Computed values

free-standing HfO2(111) (cubic P-43m parent phase, thickness of 5 cation layers) (at -6% biaxial strain, bare, held to its symmetry) was studied in r2SCAN+rVV10 (remark: not checked against measurements; keeps its phase only while its symmetry is held), where its ratio of mid-film to bulk polar displacement along the bulk polar direction equals 12 %.
an isolated slab with 6 metal-atom layers built from bulk ferroelectric Pca21 ZrO2 in the (100) orientation (polar axis c, with 1 × (O replaced by 2 F) on each face per 26 Å² cell) was studied in r2SCAN+rVV10 (remark: not checked against measurements), where its ratio of mid-film to bulk polar displacement along the bulk polar direction equals 94 %, its size of the in-plane polar shift between the cation and anion sublattices in the middle of the film equals 0.272 Å and its absolute value of the out-of-plane polar displacement u_OOP (cations relative to anions, slab centre) equals 0.000 Å.